Calculated properties

- α-cristobalite SiO$_{2}$(101) surface with a single-silanol density of 4.9 nm⁻², reaction O-SiMe3* + Ta(NMe2)5 → O-Ta(NMe2)4* + SiMe3(NMe2) (inhibitor's displacement; following O-H* + SiMe3(NMe2) → O-SiMe3* + HNMe2; the grafted Si is bonded to one O of the surface), 1.63 nm² surface cell: ωB97M-V//r2SCAN+rVV10 (remark: not checked against measurements; a lower path may exist; the saddle covers only part of the step) activation barrier (from the adsorbed state) 2.83 eV, transition-state energy (relative to the separated reactants) 1.77 eV, reverse barrier (from the adsorbed products) 2.60 eV, overall barrier (largest rise from any state to a later one, desorption included) 2.83 eV
- otherwise clean Ge(111)-2×2 with adatoms, reaction F* + H* → HF(g) (recombinative desorption) at an adatom and the nearest rest atom (Ge-F and Ge-H), 1.66 nm² surface cell: r2SCAN+rVV10 (remark: this method missed its lab check on barriers) activation barrier 1.36 eV, reverse barrier (from the adsorbed products) 0.48 eV
- (0001) face of β-Si$_{3}$N$_{4}$ bearing 6.0 NH$_{2}$ and 6.0 NH per 100 Å², reaction N-H* + P(NMe2)3 → N-P(NMe2)2* + HNMe2 (first ligand exchange), 1.50 nm² supercell: r2SCAN+rVV10 (remark: this method missed its lab check on barriers) activation barrier (from the adsorbed state) 1.91 eV, transition-state energy (relative to the separated reactants) 1.24 eV, reverse barrier (from the adsorbed products) 2.16 eV, overall barrier (largest rise from any state to a later one, desorption included) 1.91 eV